Calculated properties

According to r2SCAN-D4//ωB97X-D3(BJ), the gas-phase ion-pair formation e⁻ + n-C4F9 → n-C3F7⁺ + CF2⁻ + e⁻ (parent molecule: nonafluorobutyl radical) (remark: not checked against measurements) has a thermochemical threshold at 0 K of 11.11 eV.

At the B2GP-PLYP-D3(BJ)//ωB97X-D3(BJ) level, the gas-phase ion-pair formation e⁻ + SiMe2(NMe2)2 → SiMe2(NMe2)⁺ + NMe2⁻ + e⁻ (remark: not checked against measurements) shows a thermochemical threshold at 0 K of 8.98 eV.

According to ωB97M-V//ωB97X-D3(BJ), the gas-phase dissociative electron attachment e⁻ + Ir(OMe) → Ir + OCH3⁻ (remark: not checked against measurements) has a thermochemical threshold at 0 K of 1.33 eV.

According to B2GP-PLYP-D3(BJ)//ωB97X-D3(BJ), the gas-phase ion-pair formation e⁻ + V(OiPr)3 → V(OiPr)2⁻ + OiPr⁺ (rearranged) + e⁻ (remark: not checked against measurements; spin-contaminated) has a thermochemical threshold at 0 K of 9.04 eV.

According to r2SCAN-D4//ωB97X-D3(BJ), the gas-phase dissociative electron attachment e⁻ + ZnH(NEt2) → Zn(NEt2) + H⁻ (remark: not checked against measurements) has a thermochemical threshold at 0 K of 2.76 eV.

According to PBE0-D3(BJ)//ωB97X-D3(BJ), the gas-phase dissociative ionization e⁻ + AlMe(OAc) → Al(OAc)⁺ + CH3 + 2 e⁻ (remark: not checked against measurements) has a thermochemical threshold at 0 K of 9.75 eV.

According to CCSD(T)//ωB97X-D3(BJ), the gas-phase dissociative ionization e⁻ + MoMe(CO)3 → MoMe(CO)2 + CO⁺ + 2 e⁻ (remark: not checked against measurements) has a thermochemical threshold at 0 K of 15.58 eV.

According to ωB97M-V//ωB97X-D3(BJ), Cl⁺ fragment ion production via e⁻ + PbCl₂ → PbCl + Cl⁺ + 2e⁻ in the gas phase (remark: not checked against measurements) has a thermochemical threshold at 0 K of 16.35 eV.

According to r2SCAN-D4//ωB97X-D3(BJ), the gas-phase dissociative ionization e⁻ + Rh(EtCp)2 → Rh(EtCp) + EtCp⁺ + 2 e⁻ (remark: not checked against measurements; a ground state's spin is unsure) has a thermochemical threshold at 0 K of 11.63 eV.

At the B2GP-PLYP-D3(BJ)//ωB97X-D3(BJ) level, the gas-phase dissociative ionization e⁻ + Ir(hfac)(CO)2 → Ir(CO)2⁺ + hfac + 2 e⁻ (hfac: hexafluoroacetylacetonato) (remark: not checked against measurements; a ground state's spin is unsure) shows a thermochemical threshold at 0 K of 13.51 eV.

At the r2SCAN-D4//ωB97X-D3(BJ) level, the gas-phase dissociative ionization e⁻ + GeCl3(OtBu) → GeCl2(OtBu) + Cl⁺ + 2 e⁻ (remark: not checked against measurements) shows a thermochemical threshold at 0 K of 16.78 eV.

At the r2SCAN-D4//ωB97X-D3(BJ) level, the dissociation of an isolated CHFCl molecule into CHF and Cl⁻ upon capture of a free electron (remark: not checked against measurements) shows a thermochemical threshold at 0 K of 0.20 eV.

At the B2GP-PLYP-D3(BJ)//ωB97X-D3(BJ) level, the gas-phase electron-impact dissociative ionization e + IrCl₂(OH) → IrCl₂⁺ + OH + 2e (remark: not checked against measurements; a ground state's spin is unsure) shows a thermochemical threshold at 0 K of 12.58 eV.

According to r2SCAN-D4//ωB97X-D3(BJ), the gas-phase dissociative ionization e⁻ + InMe2(acac) → InMe2 + acac⁺ (rearranged) + 2 e⁻ (acac: acetylacetonato) (remark: not checked against measurements) has a thermochemical threshold at 0 K of 12.43 eV.

At the r2SCAN-D4//ωB97X-D3(BJ) level, Pd(CO)⁻ formation through loss of neutral CO in DEA to gaseous Pd(CO)₂ (remark: not checked against measurements) shows a thermochemical threshold at 0 K of 0.97 eV.

According to B2GP-PLYP-D3(BJ)//ωB97X-D3(BJ), the gas-phase ion-pair formation e⁻ + FeBr → Fe⁺ + Br⁻ + e⁻ (remark: not checked against measurements; a ground state's spin is unsure) has a thermochemical threshold at 0 K of 7.37 eV.